Computed values

According to HSE06+D3(BJ), substitutional As on the S site (site 1 of 7) in Ta2Sn2S7Se in P3m1 (on 1 of 28 sublattice sites) has an energy of substitution of 2.20 eV.
At the PBEsol level, Bi substituting for Sn in PbSnO3 in R-3 (1 in 8) shows a net μ_spin per cell of 0.998 Bohr magnetons and a highest spin magnetic moment among all atomic sites of 0.145 Bohr magnetons.
At the PET-OMat-S (machine-learned potential) level, Pd2Au3CuSn6 in C2/m shows an E_f of -0.28 eV/atom.
At the PBEsol level, substitutional N on the O site (next to 1 Mo, 1 Ti and 1 V) in V2TiMoO8 in Immm (on 1 of 24 sublattice sites) shows an average DOS within approximately ±0.4 eV of the Fermi level of 0.505 states/eV per atom, a spin polarisation near the Fermi level of 49.13 %, a net μ_spin per cell of 9.788 Bohr magnetons and a highest spin magnetic moment among all atomic sites of 1.100 Bohr magnetons.
According to r2SCAN, Y3Sb2Se in P-3m1 has an a-axis length of 4.296 angstrom and a unit-cell edge length c of 10.48 angstrom.
According to HSEsol, the CuIn4 (001) surface in P4/nbm (t_film = 17.3 Å) has a calculated bandgap energy of 0.00 eV.
According to PBEsol, a neutral As-on-P antisite in In2AlPAs2 in I-4m2 (30-atom cell, from the pure elements) has a formation energy E_f of 0.05 eV.
According to PBEsol, Ga substituting for Al (8-fold site) in HfMnIr2Co2Al2 in P-4m2 (1 in 8) has an energy of substitution of 0.65 eV.
According to PBEsol, SrAg3Ga in I4mm has a lowest ω_opt(Γ) (< 0 if imaginary) of 11.67 cm-1.
According to HSE06, the V11Co (001) surface in Immm (t_film = 12.3 Å) has an average DOS within approximately ±0.2 eV of the Fermi level of 0.804 states/eV per atom.
At the MACE-MPA-0+D3(BJ) (machine-learned potential) level, MoSTe in Pmmn shows a V/N of 21.8 Å3/atom.
At the r2SCAN level, the red lead (100) surface in Pbam (t_film = 6.8 Å) shows a surface energy per unit area of 0.32 J/m2.
According to HSE06, a (10-11) film of La3Y2 (about 9 Å thick ({733} on the underlying cubic axes)) has an average DOS within approximately ±0.2 eV of the Fermi level of 1.196 states/eV per atom.
At the r2SCAN level, TiPdGe in P31m shows an a-axis length of 6.594 angstrom and a unit-cell edge length c of 3.715 angstrom.
At the r2SCAN level, a nanosheet of TeSe2 shows a calculated largest energy gap near the Fermi level of 0.661 eV and a calculated ε(lowest unoccupied) − ε(highest occupied) of 0.661 eV.
According to PBEsol, substitutional Hg on the Zn site in Pt5PdZn2 in Pbam (on 1 of 8 sublattice sites) has an energy of substitution of 1.38 eV.
According to vdW-DF-cx, ZrRu2Si2 in I4/mmm has an average DOS within approximately ±0.2 eV of the Fermi level of 0.404 states/eV per atom.
According to HSEsol, a neutral vacant I site in Mo3Se3I in R-3 (28-atom supercell) has an average DOS within approximately ±0.4 eV of the Fermi level of 0.360 states/eV per atom.
According to TM, Mo3Te4 in R-3 has a calculated largest energy gap near the Fermi level of 0.784 eV. Experiment gives Mo3Te4 (R-3) a band gap of 0 eV (hR15, a metal, no gap).
According to r2SCAN+D3(BJ), neutral interstitial S in In8Te4Se3S in P3m1 (48-atom supercell) has a calculated largest energy gap near the Fermi level of 0.213 eV and a calculated ε(lowest unoccupied) − ε(highest occupied) of 0.213 eV.
At the PBEsol level, YHf2Rh3 in P4/mmm shows a bulk modulus of 150 GPa.
At the PBEsol level, MnFe2Ni in R-3m (remark: doubtful; without LO-TO splitting) shows a highest phonon wavenumber at q = 0 (without LO–TO splitting) of 272 cm-1.
At the PBEsol level, HfZrCoSi2 in I-4m2 (remark: doubtful: it relaxed to a cell whose proportions differ from the given one's by over 8%) shows an average DOS within approximately ±0.4 eV of the Fermi level of 0.810 states/eV per atom, a spin polarisation near the Fermi level of 12.89 %, a Voigt–Reuss–Hill shear modulus of 38.55 GPa, a Hill-averaged Young's modulus of 106.5 GPa, a highest spin magnetic moment among all atomic sites of 0.728 Bohr magnetons and a Poisson's ratio νH in the Hill approximation of 0.381.
According to PBEsol, substitutional Na on the Al site in chalcopyrite silver aluminum selenide in I-42d (25% Na substitution) (remark: doubtful) has a net μ_spin per cell of 0.467 Bohr magnetons and a highest spin magnetic moment among all atomic sites of 0.063 Bohr magnetons.
At the optB88-vdW level, substitutional Pt on the Ir site in IrPd3Al4 in R3 (on 1 of 4 sublattice sites) (remark: doubtful: it includes the strain energy of another functional's geometry) shows an energy of substitution of -0.49 eV.
According to HSE06, the HfPdCuGa (110) surface in F-43m (t_film = 4.4 Å) has a calculated bandgap energy of 0.00 eV.
According to PBEsol, the K3Cl2I (11-20) surface in P-3m1 (t_film = 4.6 Å) has a surface energy per unit area of 0.19 J/m2.
At the r2SCAN level, a neutral vacant Ir site in VFeIrRh in I-4m2 (32 atoms per supercell, pure elements as reference) (remark: doubtful) shows a formation energy E_f of 2.88 eV.
At the BEEF-vdW level, HfMoAs in P31m shows an average DOS within approximately ±0.4 eV of the Fermi level of 0.448 states/eV per atom.
At the HSE06 level, the Ca6ZnGa (100) surface in I4/mmm (t_film = 13.1 Å) (remark: doubtful: it includes the strain energy of another functional's geometry) shows a surface energy per unit area of 0.56 J/m2.
According to EV93, Ca2Pd2TeSeO12 in C2 (remark: doubtful) has a reciprocal of the direction-averaged inverse hole effective mass of 4.879 m_0.
At the OFR2 level, substitutional Na on the Ag site in Ti2Ag in I4/mmm (20% Na substitution) shows an average DOS within approximately ±0.4 eV of the Fermi level of 0.822 states/eV per atom.